Compound	Space group	Method	Lowest optical phonon at the zone centre (negative if imaginary) [cm⁻¹]
Li₇Mg	No. 187	MACE-MPA-0 (machine-learned potential)	91.59